First-principles data

Crystal  Symmetry  Method  E_f [eV per atom]
3R-CuGaO2  -  r²SCAN+U  -1.6
CaCuSF  P4/nmm  r2SCAN  -2.3
As4SeS2  R-3m  r²SCAN+rVV10  0.0
ScSbTe  Pnma  r²SCAN+rVV10  -1.0
lanthanum titanium oxide La4Ti3O12  R-3  r²SCAN+rVV10  -3.7
silver zinc fluoride AgZn2F5  C2/m  r2SCAN  -2.2
full-Heusler ScNi2In  -  r2SCAN  -0.5
Ti3SiC2  P6_3/mmc  r2SCAN  -0.9
intermetallic Y2CuAl3  Cm  r2SCAN  -0.5
intermetallic Ca4RhIn  P-1  r2SCAN  -0.4
thallium zirconium fluoride TlZrF5  P2_1/c  r²SCAN+rVV10  -3.5
Ni6Al2B  Fm-3m  r2SCAN  -0.5
rocksalt-derived Mg2NbN3  C2/m  HSE06  -1.1
VFeAs2  Pmc21  r2SCAN  -0.3
Li4NiAl4Si4  P-43m  r2SCAN  -0.2
GeSb4S7  P-3m1  r²SCAN+rVV10  -0.2
Al6C3N2  R-3m  r²SCAN+rVV10  -0.7
Mg2CdSe3  Cc  HSE06  -1.2
yttrium hafnium nitride YHf3N4  C2/m  r2SCAN  -1.9
Hf2ON  P-3m1  optB86b-vdW  -2.2
Ba4Ga3Si  Pmm2  optB86b-vdW  -0.4
intermetallic ZrCu2Zn3  P6/mmm  r²SCAN+rVV10  -0.2
intermetallic ScHfRuRh  F-43m  r2SCAN  -0.9
CdGaAsS  Pmm2  r2SCAN  -0.5